[DFT (r2SCAN)] CaLa2YRu (P4/mmm): formation energy = -0.16 eV per atom
[DFT (r2SCAN)] YZr3Ru4 (R-3m): formation energy = -0.63 eV per atom
[r²SCAN+rVV10] SrSiS3 (P21/c): formation energy = -1.43 eV per atom
[r²SCAN+rVV10] C10H15NO3 (P21): formation energy = -0.30 eV per atom
[DFT (r2SCAN)] HfZrPtCu (Amm2): formation energy = -0.67 eV per atom
[DFT (r2SCAN)] Sc5As2Se2 (Cmce): formation energy = -1.44 eV per atom
[DFT (r2SCAN)] Sc6NiIr5 (Cmmm): formation energy = -1.02 eV per atom
[r²SCAN+U] SrCr(PO4)2 (P-1): formation energy = -2.56 eV per atom
[r²SCAN+rVV10] PtV5Te12 (Cm): formation energy = -0.42 eV per atom
[DFT (r2SCAN)] BaLa2YRu (P4/mmm): formation energy = -0.13 eV per atom
[DFT (r2SCAN)] Y2MgS4 (Pnma): formation energy = -2.18 eV per atom
[r²SCAN+rVV10] Na2LiNpI6 (R3): formation energy = -1.40 eV per atom
[DFT (r2SCAN)] LaMgAuGe2 (I-4m2): formation energy = -0.69 eV per atom
[DFT (r2SCAN)] Li2NpO4 (Imma): formation energy = -2.74 eV per atom; vs expt.: Li2NpO4 (phase not stated): formation enthalpy -1828.2 kJ/mol (298.15 K)
[DFT (r2SCAN)] Y4Fe3C5 (C2/m): formation energy = -0.26 eV per atom
[DFT (r2SCAN)] BaLaCu10 (Pmmm): formation energy = -0.04 eV per atom